{"compound": "the reaction CH3CH(CH3)OH* → CH3CH(CH3)O* + H* on Si-terminated C54-TiSi2(111)", "method": "optB88-vdW//rev-vdW-DF2", "remark": "not checked against measurements", "reaction energy (each species adsorbed separately) [eV]": -0.87}
{"compound": "reaction Hf(N(CH3)2)* + H* → Hf* + HN(CH3)2* on Si-terminated HfSi(210) (axes b < c < a)", "method": "optB88-vdW//rev-vdW-DF2", "remark": "this method puts whole depositions too far uphill", "reaction energy (each species adsorbed separately) [eV]": 0.63}